Calculated properties

We ran r2SCAN on Co solute at the (10-11)[1-210] symmetrical tilt grain boundary in hcp Ru (most compressed Ru substitutional site, solute coverage 1/0.66 nm⁻²) (remark: this method missed its lab check) and found that its segregation energy from substitutional solution in bulk ruthenium (negative when the solute is bound) is -0.43 eV.